Calculated properties

r²SCAN+rVV10 run on low-cristobalite SiO2(101) (single-silanol coverage: 4.9 nm⁻²), band of the Si-I stretch of I bonded to Si (mixed with the skeletal bend at SiH2 bonded to I and O; one mode per cell) at the reacting site before the step O-SiH2I* + H2O → O-SiH2(OH)* + HI (earlier: SiH2I2 binds at O-H and loses I as HI), 1.6 nm² supercell (remark: not checked against measurements; less sure, as it couples to atoms that were held) finished: surface-normal component of the infrared intensity per cell = 3.8 km/mol
DFT-PBEsol run on β-Si3N4(0001) with surface densities of 6.0 nm⁻² for NH2 and 6.0 nm⁻² for NH, band of the Si-N stretch of NH bonded to Hf and Si (one mode per cell) at the reacting site after the step N-H* + Hf(NEtMe)4 → N-Hf(NEtMe)3* + HNEtMe, 1.5 nm² supercell (remark: not checked against measurements; the product may have lower forms) finished: surface-normal component of the infrared intensity per cell = 9.4 km/mol